Simulation summary

- CH<sub>3</sub>CH(CH<sub>3</sub>)OH* → CH<sub>3</sub>CH(CH<sub>3</sub>)O* + H* on Ni(111): harmonic transition-state theory on optB88-vdW//rev-vdW-DF2 (remark: the same calculation in rev-vdW-DF2 missed its lab check on barriers) log10 of the forward rate constant in s⁻¹ (200 °C) 5.5, log10 of the forward rate constant in s⁻¹ (300 °C) 6.8, log10 of the forward rate constant in s⁻¹ (400 °C) 7.8, log10 of the backward rate constant in s⁻¹ (300 °C, per site at unit coverages) 1.0, log10 of the reaction probability per collision from the gas (300 °C) -3.1
- CN* dissociation to C* and N* on CoSi<sub>2</sub>(111) terminated by Si: harmonic transition-state theory on rev-vdW-DF2 (remark: this method missed its lab check on barriers; a much lower path may exist) log10 of the forward rate constant in s⁻¹ (200 °C) -11.4, log10 of the forward rate constant in s⁻¹ (300 °C) -7.2, log10 of the forward rate constant in s⁻¹ (400 °C) -4.3
- reaction TiCpCl* → Ti(Cp)* + Cl* on N/Ti-terminated TiN(100): harmonic transition-state theory on RPBE//rev-vdW-DF2 log10 of the forward rate constant in s⁻¹ (200 °C) 1.3, log10 of the forward rate constant in s⁻¹ (300 °C) 3.4, log10 of the forward rate constant in s⁻¹ (400 °C) 4.9, log10 of the backward rate constant in s⁻¹ (300 °C, per site at unit coverages) 9.0
- CH<sub>2</sub>C(CH<sub>2</sub>)NC(CH<sub>2</sub>)N* → CH<sub>2</sub>C(CH<sub>2</sub>)N* + CH<sub>2</sub>CN* on Ni-terminated δ-Ni<sub>2</sub>Si(100) (b < a < c): harmonic transition-state theory on RPBE//rev-vdW-DF2 log10 of the forward rate constant in s⁻¹ (200 °C) 4.1, log10 of the forward rate constant in s⁻¹ (300 °C) 5.9, log10 of the forward rate constant in s⁻¹ (400 °C) 7.1, log10 of the backward rate constant in s⁻¹ (300 °C, per site at unit coverages) -2.5